Ba2CuO2Cl [R-3m]
functional: r²SCAN
one-dimensional rms displacement of Ba atoms at 0 K: 0.041 Å
one-dimensional rms displacement of Cu atoms at 0 K: 0.050 Å
one-dimensional rms displacement of O atoms at 0 K: 0.064 Å
one-dimensional rms displacement of Cl atoms at 0 K: 0.064 Å

PZT 25/75 [I4mm]
functional: r²SCAN
one-dimensional rms displacement of Pb atoms at 0 K: 0.036 Å
one-dimensional rms displacement of Zr atoms at 0 K: 0.033 Å
one-dimensional rms displacement of Ti atoms at 0 K: 0.040 Å
one-dimensional rms displacement of O atoms at 0 K: 0.061 Å

LiMn<sub>4</sub>O<sub>8</sub> [P2<sub>1</sub>2<sub>1</sub>2<sub>1</sub>]
functional: r2SCAN+U
one-dimensional rms displacement of Li atoms at 0 K: 0.080 Å
one-dimensional rms displacement of Mn atoms at 0 K: 0.036 Å
one-dimensional rms displacement of O atoms at 0 K: 0.051 Å

Zn<sub>3</sub>Ta<sub>2</sub>O<sub>8</sub> [C2/c]
functional: r²SCAN
one-dimensional rms displacement of Zn atoms at 0 K: 0.043 Å
one-dimensional rms displacement of Ta atoms at 0 K: 0.029 Å
one-dimensional rms displacement of O atoms at 0 K: 0.055 Å

C15b AuBe<sub>5</sub>
functional: r²SCAN
one-dimensional rms displacement of Au atoms at 0 K: 0.030 Å
one-dimensional rms displacement of Be atoms at 0 K: 0.067 Å

Zn<sub>2</sub>SnSiP<sub>4</sub> [I-4]
functional: r²SCAN
one-dimensional rms displacement of Zn atoms at 0 K: 0.046 Å
one-dimensional rms displacement of Sn atoms at 0 K: 0.037 Å
one-dimensional rms displacement of Si atoms at 0 K: 0.048 Å
one-dimensional rms displacement of P atoms at 0 K: 0.047 Å

ZrSiO4 [I41/amd]
functional: r²SCAN
one-dimensional rms displacement of Zr atoms at 0 K: 0.031 Å
one-dimensional rms displacement of Si atoms at 0 K: 0.038 Å
one-dimensional rms displacement of O atoms at 0 K: 0.053 Å

EuZrS<sub>3</sub> [Pnma]
functional: r²SCAN
one-dimensional rms displacement of Eu atoms at 0 K: 0.041 Å
one-dimensional rms displacement of Zr atoms at 0 K: 0.039 Å
one-dimensional rms displacement of S atoms at 0 K: 0.053 Å

MgZn<sub>3</sub>O<sub>4</sub> [Pmn2<sub>1</sub>]
functional: r²SCAN
one-dimensional rms displacement of Mg atoms at 0 K: 0.050 Å
one-dimensional rms displacement of Zn atoms at 0 K: 0.043 Å
one-dimensional rms displacement of O atoms at 0 K: 0.054 Å

SmRhSn [P-62m]
functional: r²SCAN
one-dimensional rms displacement of Sm atoms at 0 K: 0.036 Å
one-dimensional rms displacement of Rh atoms at 0 K: 0.040 Å
one-dimensional rms displacement of Sn atoms at 0 K: 0.037 Å

Mn3TeO6 [R-3]
functional: r2SCAN+U
one-dimensional rms displacement of Mn atoms at 0 K: 0.043 Å
one-dimensional rms displacement of Te atoms at 0 K: 0.029 Å
one-dimensional rms displacement of O atoms at 0 K: 0.057 Å

ThRb$_{2}$F$_{6}$ [P-62m]
functional: r²SCAN
one-dimensional rms displacement of Rb atoms at 0 K: 0.050 Å
one-dimensional rms displacement of Th atoms at 0 K: 0.030 Å
one-dimensional rms displacement of F atoms at 0 K: 0.066 Å

Mn<sub>3</sub>AlB<sub>4</sub> [Pmmm]
functional: r²SCAN
one-dimensional rms displacement of Mn atoms at 0 K: 0.038 Å
one-dimensional rms displacement of Al atoms at 0 K: 0.048 Å
one-dimensional rms displacement of B atoms at 0 K: 0.053 Å

K<sub>3</sub>ZrIr<sub>2</sub>O<sub>9</sub> [P6<sub>3</sub>/mmc]
functional: r²SCAN
one-dimensional rms displacement of K atoms at 0 K: 0.059 Å
one-dimensional rms displacement of Zr atoms at 0 K: 0.034 Å
one-dimensional rms displacement of Ir atoms at 0 K: 0.026 Å
one-dimensional rms displacement of O atoms at 0 K: 0.058 Å

Na<sub>2</sub>Mg<sub>2</sub>FeH<sub>8</sub> [Pbam]
functional: r²SCAN
one-dimensional rms displacement of Na atoms at 0 K: 0.071 Å
one-dimensional rms displacement of Mg atoms at 0 K: 0.057 Å
one-dimensional rms displacement of Fe atoms at 0 K: 0.042 Å
one-dimensional rms displacement of H atoms at 0 K: 0.143 Å

LaNiB3O7 [Cmme]
functional: r2SCAN+U
one-dimensional rms displacement of La atoms at 0 K: 0.032 Å
one-dimensional rms displacement of Ni atoms at 0 K: 0.037 Å
one-dimensional rms displacement of B atoms at 0 K: 0.048 Å
one-dimensional rms displacement of O atoms at 0 K: 0.049 Å

Nd<sub>2</sub>SnS<sub>5</sub> [Pbam]
functional: r²SCAN
one-dimensional rms displacement of Nd atoms at 0 K: 0.036 Å
one-dimensional rms displacement of Sn atoms at 0 K: 0.037 Å
one-dimensional rms displacement of S atoms at 0 K: 0.051 Å

SrCaF<sub>4</sub> [R-3m]
functional: r²SCAN
one-dimensional rms displacement of Sr atoms at 0 K: 0.039 Å
one-dimensional rms displacement of Ca atoms at 0 K: 0.048 Å
one-dimensional rms displacement of F atoms at 0 K: 0.062 Å

KGd<sub>2</sub>CuS<sub>4</sub> [Cmcm]
functional: r²SCAN
one-dimensional rms displacement of K atoms at 0 K: 0.064 Å
one-dimensional rms displacement of Gd atoms at 0 K: 0.035 Å
one-dimensional rms displacement of Cu atoms at 0 K: 0.051 Å
one-dimensional rms displacement of S atoms at 0 K: 0.052 Å

La<sub>2</sub>CuInS<sub>5</sub> [Pnma]
functional: r²SCAN
one-dimensional rms displacement of La atoms at 0 K: 0.036 Å
one-dimensional rms displacement of Cu atoms at 0 K: 0.055 Å
one-dimensional rms displacement of In atoms at 0 K: 0.041 Å
one-dimensional rms displacement of S atoms at 0 K: 0.052 Å

NiCoMnF<sub>6</sub> [P4<sub>2</sub>nm]
functional: r2SCAN+U
one-dimensional rms displacement of Ni atoms at 0 K: 0.041 Å
one-dimensional rms displacement of Co atoms at 0 K: 0.041 Å
one-dimensional rms displacement of Mn atoms at 0 K: 0.044 Å
one-dimensional rms displacement of F atoms at 0 K: 0.063 Å

CsK<sub>2</sub>Ag<sub>3</sub>Bi<sub>2</sub> [R-3m]
functional: r2SCAN+rVV10
one-dimensional rms displacement of Cs atoms at 0 K: 0.051 Å
one-dimensional rms displacement of K atoms at 0 K: 0.068 Å
one-dimensional rms displacement of Ag atoms at 0 K: 0.052 Å
one-dimensional rms displacement of Bi atoms at 0 K: 0.039 Å

YSbF<sub>8</sub> [P2<sub>1</sub>/m]
functional: r²SCAN
one-dimensional rms displacement of Y atoms at 0 K: 0.038 Å
one-dimensional rms displacement of Sb atoms at 0 K: 0.035 Å
one-dimensional rms displacement of F atoms at 0 K: 0.066 Å

Sn<sub>3</sub>GeTe<sub>4</sub> [R3m]
functional: r2SCAN+rVV10
one-dimensional rms displacement of Sn atoms at 0 K: 0.046 Å
one-dimensional rms displacement of Ge atoms at 0 K: 0.052 Å
one-dimensional rms displacement of Te atoms at 0 K: 0.042 Å